Computed values

Q: What does RPBE//rev-vdW-DF2 give for the reaction CH3C(O)2CHC(CH2)O* → CH3C(O)2CHC(CH)O* + H* on Rh(100) (remark: not checked against measurements)?
A: The reaction energy with each species adsorbed separately is 0.29 eV.

Task: estimate the r2SCAN on HSE06 geometries result for substitutional Rh on the Si site in beta-trisilicon tetranitride (charge -1, spin 1, about C1 symmetry, nucleus: Si with 4 N at 1.66 to 1.75 Å, 3.07 Å from the atom with the most spin).
Answer: net unpaired spin inside the atomic Voronoi polyhedron 0.012 electrons

Q: What does ωB97M-V/SMD//B3LYP-D4 give for the wet-etch step in which H3PO4 in water breaks the Sc-O bond of the Sc2O3 cluster model Sc(OH)F(H2O)-OSc(OH)2(H2O) (explicit solvation by 3 further H2O, 1 mol dm⁻³ etchant, mechanism in which the metal first coordinates the new ligand) (remark: this method missed its lab check; includes the metal's uptake of water; the metal may hold too few waters; forms with a further bridge, which can be much lower, were left out)?
A: The Gibbs free energy of the reactant complex relative to the separated reactants at 25 °C is -123.1 kJ/mol, the free energy of the Sc–O bond-forming transition state TS1 relative to the isolated reactants at 25 °C is -114.0 kJ/mol, the Gibbs energy change at 25 °C from the separated reactants to the first intermediate (bond uncleaved, metal bearing a new group other than water) is -163.2 kJ/mol, the free energy of the second transition state (formation of the Sc–O bond) relative to the isolated reactants at 25 °C is -135.6 kJ/mol and the G_rel of intermediate 2 after coordination of a new non-water ligand to the metal and before bond cleavage (25 °C, reference: separated reactants) is -159.1 kJ/mol.

Task: estimate the r²SCAN result for cubic niobium metal (Im-3m) (under (110)[001] shear, all other stress components relaxed).
Answer: strain energy at 1.4% shear strain 0.1 meV per atom and strain energy at 2.4% shear strain 0.3 meV per atom

Q: What does RPBE give for diffusion of the interstitial C along the coincidence interface of Si-terminated CoSi2(111) with Si-terminated 3C-SiC(111) (near-coincidence 9:13 cell, rotated through 13.9°, SiC layer under 1.5% and 1.5% in-plane strain) (remark: the same calculation in r2SCAN missed its lab check; an idealized interface; the defect's lowest form includes an antisite, and might come apart; some host atoms leave their sites in the lowest form)?
A: The excess migration barrier over bulk for the easiest direction is 1.63 eV and the migration barrier in the easiest direction minus the bulk's, plus the segregation energy is -0.32 eV.

Task: estimate the r2SCAN on HSE06 geometries result for Ge on Si's site next to O on C's site in 4H-SiC (P63mc) (4H polytype, charge +1, spin 1/2, on the hexagonal site of C and the quasi-cubic site of Si, about Cs symmetry, nucleus: C with 3 Si at 1.87 to 1.88 Å and 1 Ge at 1.93 Å, 1.93 Å from the atom with the most spin, mean of 2 alike) (remark: in a test radical the isotropic part was over 25% off the all-electron value).
Answer: isotropic HFCC for ¹³C 11.2 MHz and anisotropic ¹³C HFC A_aniso (A∥ = A_iso + 2A_aniso) 4.04 MHz

Task: estimate the HSE06 result for Sn on In's site next to a vacancy of O in bixbyite In2O3 (Ia-3) (on the In site with 6 O neighbours at a mean 2.19 Å, net spin 1 μB at charge +2 and 0 μB at charge +1) (remark: one charge is never the lowest (negative U); the pair isn't bound at some charges; the host also self-traps holes; such values missed their lab check).
Answer: free-to-bound emission linewidth at 0 K (hole capture in charge state +1) 0.42 eV

Task: estimate the transition-state theory on RPBE with r2SCAN+rVV10's prefactor result for a Sb adatom on Au(100) (remark: the same calculation in r2SCAN+rVV10 missed its lab check on barriers).
Answer: hop frequency per pathway in the easiest direction at 25 °C 0.0084 s⁻¹, hop frequency per pathway in the easiest direction at 100 °C 6.7 s⁻¹, hop frequency per pathway in the easiest direction at 250 °C 13000 s⁻¹ and hop frequency per pathway in the easiest direction at 400 °C 910000 s⁻¹

Q: What does HSE06 give for a vacancy of Sb in zinc-blende GaSb (F-43m) (in its lowest form at each charge) (remark: not checked against measurements)?
A: The P_min (q = +1, EF at VBM), lowest principal value of the elastic dipole tensor Pij (P > 0 for expansion) is -11.1 eV, the intermediate principal value of the elastic dipole tensor (positive = expansive) for charge state +1, Fermi level at the VBM is -0.2 eV and the P1 in the +1 charge state for EF = Ev (elastic dipole principal values ordered P1 ≥ P2 ≥ P3, positive for dilatation of the crystal) is 0.9 eV.

Q: What does binary-encounter-Bethe (BEB) theory on Hartree-Fock orbitals with an ωB97M-V threshold give for gaseous Sn(OH)(iPr-amd) (name: (N,N'-diisopropylacetamidinato)(hydroxo)tin) (remark: not checked against measurements)?
A: The k_ion (Maxwellian electrons, kBT = 2 eV) is 1e-15 m³/s, the k_ion (Maxwellian electrons, kBT = 3 eV) is 6.6e-15 m³/s, the k_ion (Maxwellian electrons, kBT = 5 eV) is 3.9e-14 m³/s and the k_ion (Maxwellian electrons, kBT = 10 eV) is 2e-13 m³/s.

Q: What does B2GP-PLYP-D3(BJ)//ωB97X-D3(BJ) give for the gas-phase dissociative electron attachment e⁻ + Pt(OH)(hfac) → Pt(hfac) + OH⁻ (hfac: hexafluoroacetylacetonato) (remark: not checked against measurements)?
A: The Eth (thermochemical, 0 K) is 1.71 eV.

Q: What does LDA on r2SCAN+rVV10 geometries give for a free-standing (101) film of 8 cation layers cut from monoclinic (P21/c) HfO2 (with 3 H2O taken up on each face per 41 Å² cell) (remark: the same calculation in r2SCAN+rVV10 missed its lab check)?
A: The surface energy (mean of both faces, relative to the crystal and free H2O at 0 K) is -0.23 J/m2 and the adsorption energy per H2O relative to the bare film (negative if favorable) is -1.906 eV.

Task: estimate the r2SCAN on HSE06 geometries result for substitutional Pd on the Sn site in cassiterite (stannic oxide) (charge +1, spin 1/2, about C2v symmetry, nucleus: O with 1 Pd at 1.95 Å and 2 Sn at 2.10 Å, 3.9 Å from the atom with the most spin).
Answer: net unpaired spin inside the atomic Voronoi polyhedron 0.133 electrons

Q: What does r2SCAN+rVV10 give for the reaction O-Co(acac)2* + H2O → O-Co(OH)(acac)* + Hacac (co-reactant's ligand exchange; following O-H* + Co(acac)3 → O-Co(acac)2* + Hacac; the grafted Co is bonded to one O and one OH of the surface) on hydroxylated α-cristobalite SiO2(101) with 4.9 single silanols per nm² (in-plane supercell area 1.63 nm²) (remark: this method missed its lab check on barriers; a lower path may exist; a spin crossing wasn't calculated; a structure isn't fully relaxed)?
A: The energy of the transition state above the separated reactants is 0.09 eV and the energetic span of the reaction path, desorption included (largest rise from any state to a later one) is 2.78 eV.

Task: estimate the PBEsol ΔSCF on r2SCAN+rVV10 geometries result for an N atom (bonded to 2 H and C, and to La of the surface; donating 2 H bonds to O) of intact adsorbed aniline on hydroxylated hexagonal La2O3(0001) with a surface OH concentration of 10.0 × 10¹⁴ cm⁻² (surface coverage 0.83 nm⁻²) (remark: not checked against measurements; one of several forms of this termination; the surface is metastable, as it has a lower form; a bond of the surface opens; a little less sure, as it converged slowly).
Answer: N 1s CLS vs. N bonded to 2 H and C in gaseous benzenamine -2.08 eV

Q: What does r2SCAN+rVV10 give for a single W adatom on two layers of pseudomorphic Ag on Mo(110) (remark: the adatom is metastable, as it's lower once it enters or rearranges the surface; the added element's arrangement is assumed)?
A: The energy change upon incorporation by exchange with a surface atom is -1.230 eV.